Computed values

We ran CCSD(T)//ωB97X-D3(BJ) on dissociative electron ionisation of an isolated CH2FBr molecule into CH2Br⁺, atomic fluorine and 2 outgoing electrons and found that its reaction threshold energy from thermochemistry at 0 K is 13.20 eV.
When the gas-phase dissociative electron attachment e⁻ + SiHFCl2 → SiFCl2⁻ + H is calculated with r2SCAN-D4//ωB97X-D3(BJ) (remark: not checked against measurements), the reaction threshold energy from thermochemistry at 0 K is 1.23 eV.
We ran ωB97M-V//ωB97X-D3(BJ) on the gas-phase dissociative electron attachment e⁻ + GeMe3(NH2) → GeMe2(NH2) + CH3⁻ (remark: not checked against measurements) and found that its reaction threshold energy from thermochemistry at 0 K is 3.27 eV.
When the gas-phase dissociative electron attachment e⁻ + PdCpF → PdF + Cp⁻ is calculated with B2GP-PLYP-D3(BJ)//ωB97X-D3(BJ) (remark: not checked against measurements; a ground state's spin is unsure), the reaction threshold energy from thermochemistry at 0 K is 0.56 eV.
When the gas-phase dissociative ionization e⁻ + SiH3(CF3) → SiH3⁺ + CF3 + 2 e⁻ is calculated with ωB97M-V//ωB97X-D3(BJ) (remark: not checked against measurements), the reaction threshold energy from thermochemistry at 0 K is 11.70 eV.
We ran PBE0-D3(BJ)//ωB97X-D3(BJ) on the gas-phase dissociative ionization e⁻ + MoH(CO)5 → MoH(CO)4⁺ + CO + 2 e⁻ (remark: not checked against measurements) and found that its reaction threshold energy from thermochemistry at 0 K is 8.88 eV.
We ran PBE0-D3(BJ)//ωB97X-D3(BJ) on the dissociative attachment process e + RuH(PF3)3 → H⁻ + Ru(PF3)3 in the gas phase (remark: not checked against measurements; a ground state's spin is unsure) and found that its reaction threshold energy from thermochemistry at 0 K is 2.18 eV.
When the dissociative attachment process e + FeF2(CO)2 → F⁻ + FeF(CO)2 in the gas phase is calculated with ωB97M-V//ωB97X-D3(BJ) (remark: not checked against measurements; a ground state's spin is unsure), the reaction threshold energy from thermochemistry at 0 K is 1.37 eV.
When the gas-phase dissociative ionization e⁻ + PF2Cl → PFCl + F⁺ + 2 e⁻ is calculated with B2GP-PLYP-D3(BJ)//ωB97X-D3(BJ) (remark: not checked against measurements), the reaction threshold energy from thermochemistry at 0 K is 22.58 eV.
When the gas-phase dissociative ionization e⁻ + AsEt → As⁺ + C2H5 + 2 e⁻ is calculated with PBE0-D3(BJ)//ωB97X-D3(BJ) (remark: not checked against measurements; an atom's spin-orbit lowering may be too small), the reaction threshold energy from thermochemistry at 0 K is 12.09 eV.
When the gas-phase dissociative ionization e⁻ + Sb(iPr)Cl2 → Sb(iPr)Cl⁺ + Cl + 2 e⁻ is calculated with B2GP-PLYP-D3(BJ)//ωB97X-D3(BJ) (remark: not checked against measurements), the reaction threshold energy from thermochemistry at 0 K is 11.13 eV.
When the gas-phase dissociative ionization e⁻ + TaOI2 → TaI2 + O⁺ + 2 e⁻ is calculated with r2SCAN-D4//ωB97X-D3(BJ) (remark: not checked against measurements; a ground state's spin is unsure), the reaction threshold energy from thermochemistry at 0 K is 21.98 eV.